DFT results

Crystal; Symmetry; Functional; Result
CrVP4O14; P1; r²SCAN+U; "elastic stiffness constant C45 23.9 GPa; elastic stiffness constant C46 -0.5 GPa; elastic stiffness constant C56 -3.6 GPa"
NaPbBrF2; P4mm; r²SCAN; "elastic stiffness constant C11 62.0 GPa; elastic stiffness constant C12 24.6 GPa; elastic stiffness constant C13 21.9 GPa; elastic stiffness constant C33 40.3 GPa; elastic stiffness constant C44 0.2 GPa; elastic stiffness constant C66 21.2 GPa"
NiSbAsO6; P-31c; r²SCAN+U; "elastic stiffness constant C11 359 GPa; elastic stiffness constant C12 161 GPa; elastic stiffness constant C13 76.6 GPa; elastic stiffness constant C33 199 GPa; elastic stiffness constant C44 65.0 GPa; elastic stiffness constant C15 -6.1 GPa"
Ni2ZrCa; P4/mmm; r²SCAN; "elastic stiffness constant C11 145 GPa; elastic stiffness constant C12 62.7 GPa; elastic stiffness constant C13 40.3 GPa; elastic stiffness constant C33 141 GPa; elastic stiffness constant C44 26.4 GPa; elastic stiffness constant C66 44.9 GPa"
Zr2ON2; P1; r²SCAN; "elastic stiffness constant C44 101 GPa; elastic stiffness constant C55 96.5 GPa; elastic stiffness constant C66 96.3 GPa; elastic stiffness constant C14 0.4 GPa; elastic stiffness constant C15 0.3 GPa; elastic stiffness constant C16 2.2 GPa"
PtZr3; Pm-3n; r²SCAN; "elastic stiffness constant C11 221 GPa; elastic stiffness constant C12 95.6 GPa; elastic stiffness constant C44 17.7 GPa"
Ru2YbP2; I4/mmm; r²SCAN; "elastic stiffness constant C11 320 GPa; elastic stiffness constant C12 123 GPa; elastic stiffness constant C13 71.0 GPa; elastic stiffness constant C33 188 GPa; elastic stiffness constant C44 87.4 GPa; elastic stiffness constant C66 153 GPa"
Cu2BS3; Cmc2_1; r²SCAN; "elastic stiffness constant C44 30.2 GPa; elastic stiffness constant C55 36.0 GPa; elastic stiffness constant C66 29.8 GPa"
TaNbVRu; P4mm; r²SCAN; "elastic stiffness constant C11 384 GPa; elastic stiffness constant C12 164 GPa; elastic stiffness constant C13 151 GPa; elastic stiffness constant C33 380 GPa; elastic stiffness constant C44 86.6 GPa; elastic stiffness constant C66 90.6 GPa"
GdSr2O4; Pbam; r²SCAN; "elastic stiffness constant C11 197 GPa; elastic stiffness constant C12 64.5 GPa; elastic stiffness constant C13 61.9 GPa; elastic stiffness constant C22 118 GPa; elastic stiffness constant C23 75.9 GPa; elastic stiffness constant C33 183 GPa"
Sn3PdRh2Sc3; P-62m; r²SCAN; "elastic stiffness constant C11 209 GPa; elastic stiffness constant C12 102 GPa; elastic stiffness constant C13 98.3 GPa; elastic stiffness constant C33 130 GPa; elastic stiffness constant C44 67.1 GPa"
MnCsSb; P4/nmm; r²SCAN+rVV10; "elastic stiffness constant C11 52.7 GPa; elastic stiffness constant C12 4.4 GPa; elastic stiffness constant C13 14.7 GPa; elastic stiffness constant C33 30.9 GPa; elastic stiffness constant C44 9.8 GPa; elastic stiffness constant C66 23.2 GPa"
Mg23Al30; R-3; r²SCAN; elastic stiffness constant C15 2.0 GPa
Ru5MnSi4; P4/mmm; r²SCAN; "elastic stiffness constant C11 485 GPa; elastic stiffness constant C12 140 GPa; elastic stiffness constant C13 146 GPa; elastic stiffness constant C33 424 GPa; elastic stiffness constant C44 79.0 GPa; elastic stiffness constant C66 99.8 GPa"
Ga2SeS2; Cc; r²SCAN; elastic stiffness constant C46 -1.7 GPa
C5H18N2O21Se6V3; P1; r²SCAN+U+rVV10; "elastic stiffness constant C45 2.6 GPa; elastic stiffness constant C46 0.0 GPa; elastic stiffness constant C56 5.5 GPa"
PtRhCa2P2; Pmc2_1; r²SCAN; "elastic stiffness constant C11 114 GPa; elastic stiffness constant C12 61.8 GPa; elastic stiffness constant C13 52.2 GPa; elastic stiffness constant C22 236 GPa; elastic stiffness constant C23 92.3 GPa; elastic stiffness constant C33 201 GPa"
AlPt6Fe; P4/mmm; r²SCAN; "elastic stiffness constant C11 342 GPa; elastic stiffness constant C12 204 GPa; elastic stiffness constant C13 202 GPa; elastic stiffness constant C33 345 GPa; elastic stiffness constant C44 115 GPa; elastic stiffness constant C66 119 GPa"
BeAc2BaS5; I4/mcm; r²SCAN; "elastic stiffness constant C11 107 GPa; elastic stiffness constant C12 41.2 GPa; elastic stiffness constant C13 41.3 GPa; elastic stiffness constant C33 111 GPa; elastic stiffness constant C44 42.1 GPa; elastic stiffness constant C66 42.6 GPa"
ZnHg2S3; Cmc2_1; r²SCAN; "elastic stiffness constant C44 17.1 GPa; elastic stiffness constant C55 16.6 GPa; elastic stiffness constant C66 18.9 GPa"
Mo3V2Ta2; C2/m; r²SCAN; "elastic stiffness constant C11 294 GPa; elastic stiffness constant C12 210 GPa; elastic stiffness constant C13 173 GPa; elastic stiffness constant C22 314 GPa; elastic stiffness constant C23 167 GPa; elastic stiffness constant C33 336 GPa"
GeP7; P21/c; r²SCAN; elastic stiffness constant C46 2.4 GPa
BaNpO4(OH)·H2O; P-1; r²SCAN; "elastic stiffness constant C44 23.6 GPa; elastic stiffness constant C55 31.9 GPa; elastic stiffness constant C66 18.6 GPa; elastic stiffness constant C14 -1.7 GPa; elastic stiffness constant C15 14.4 GPa; elastic stiffness constant C16 10.9 GPa"
La2GeS; I4_1/amd; r²SCAN+rVV10; "elastic stiffness constant C11 160 GPa; elastic stiffness constant C12 25.4 GPa; elastic stiffness constant C13 22.4 GPa; elastic stiffness constant C33 162 GPa; elastic stiffness constant C44 28.0 GPa; elastic stiffness constant C66 31.8 GPa"
C8H12ClCu; P-1; r²SCAN+rVV10; "elastic stiffness constant C24 3.4 GPa; elastic stiffness constant C25 -0.1 GPa; elastic stiffness constant C26 -1.3 GPa; elastic stiffness constant C34 -0.4 GPa; elastic stiffness constant C35 2.0 GPa; elastic stiffness constant C36 -2.0 GPa"
BeBaSiO4; Cm; r²SCAN; "elastic stiffness constant C44 30.6 GPa; elastic stiffness constant C55 54.7 GPa; elastic stiffness constant C66 18.0 GPa; elastic stiffness constant C15 8.6 GPa; elastic stiffness constant C25 17.3 GPa; elastic stiffness constant C35 14.5 GPa"
PdNi4Ti; F-43m; r²SCAN; "elastic stiffness constant C11 330 GPa; elastic stiffness constant C12 147 GPa; elastic stiffness constant C44 109 GPa"
Cs2GeP4O13; P-1; r²SCAN; "elastic stiffness constant C45 -2.0 GPa; elastic stiffness constant C46 -0.9 GPa; elastic stiffness constant C56 8.1 GPa"
SnZn5Rh6; Cmmm; r²SCAN; "elastic stiffness constant C11 324 GPa; elastic stiffness constant C12 106 GPa; elastic stiffness constant C13 153 GPa; elastic stiffness constant C22 321 GPa; elastic stiffness constant C23 153 GPa; elastic stiffness constant C33 279 GPa"
RuTa15; Pm-3m; r²SCAN; "elastic stiffness constant C11 289 GPa; elastic stiffness constant C12 172 GPa; elastic stiffness constant C44 59.7 GPa"
CoBa2O4; P2_1/c; r²SCAN+U; "elastic stiffness constant C11 85.8 GPa; elastic stiffness constant C12 43.7 GPa; elastic stiffness constant C13 41.6 GPa; elastic stiffness constant C22 149 GPa; elastic stiffness constant C23 48.0 GPa; elastic stiffness constant C33 109 GPa"
MoGaBa2O6; I4/mmm; r²SCAN+U; "elastic stiffness constant C11 310 GPa; elastic stiffness constant C12 81.2 GPa; elastic stiffness constant C13 115 GPa; elastic stiffness constant C33 233 GPa; elastic stiffness constant C44 97.7 GPa; elastic stiffness constant C66 63.3 GPa"